First-principles data

crystal	system	theory	remark	standard reduction potential vs SHE [V]
aqueous half-reaction [Ru(NH3)5(H2O)2]⁴⁺ + e⁻ ⇌ [Ru(NH3)5(H2O)]³⁺ + H2O	-	r2SCAN-D4/SMD//B3LYP-D4 with no outer waters and a literature proton hydration energy	the same calculation in ωB97M-V/SMD missed its lab check; the method's mean absolute error on like measurements is 0.26 V	2.31
aqueous [Cu(C2H6O2)(H2O)5]²⁺/[Cu(C2H6O2)(H2O)2]⁺ couple with release of 3 H2O	ligand, in any protonation state: ethylene glycol	ωB97M-V/SMD//B3LYP-D4 with no outer waters and a literature proton hydration energy	this method missed its lab check; the method's mean absolute error on like measurements is 0.49 V	0.67